HSEsol run on Ti4MoNi (P4/mmm) finished: density of states within about 0.4 eV of the Fermi level = 0.984 states/eV per atom
WC run on Li4CuNCl2 (Immm), (010) surface, 14.7 Å film (remark: doubtful: the smearing may have much effect on the result) finished: electron affinity = 1.70 eV
BEEF-vdW run on Hf3Ta4NbC8 (P2/m) finished: density of states within about 0.4 eV of the Fermi level = 0.279 states/eV per atom
DFT (r2SCAN) run on Mo4Cr3 (P6/mmm), V_Cr^× defect, 28-atom simulation cell finished: density of states within about 0.4 eV of the Fermi level = 0.937 states/eV per atom
DFT (r2SCAN) run on Mo3Ag (Cmmm), Ag_Mo^× defect (8-fold site), 36-atom simulation cell finished: mean outward shift of the defect site's first shell of neighbours = 0.060 Å, largest shift of a host atom = 0.084 Å
DFT (r2SCAN) run on CdZnPbGeAs4 (I-4) finished: energy of formation = -0.12 eV per atom
hybrid DFT (HSE06) run on SmSF (P4/nmm), (100) facet, 3.9 Å slab (remark: doubtful) finished: electron affinity = 4.63 eV
hybrid DFT (HSE06) run on CdZn2S2Se (P6_3mc) finished: calculated band gap = 2.41 eV